DFT results

Task: estimate the DD-PBE0 on HSE06 geometries result for C_{O}–Ta_{Hf} in monoclinic hafnium(IV) oxide (charge -2, spin 1/2, on the O site with 4 Hf at a mean 2.20 Å, about C1 symmetry, nucleus: Hf with 7 O at 2.05 to 2.26 Å, 3.43 Å from the atom with the most spin).
Answer: net spin on the atom (in its Voronoi cell) 0.010 electrons